DFT results

compound & space group & functional & remark & ΔE (vs. P-4m2 phase) [meV atom⁻¹] \\
\hline
GaAlSb2 & R3m & DFT-HSE06 & doubtful: it includes the strain energy of another functional's geometry & -1.08 \\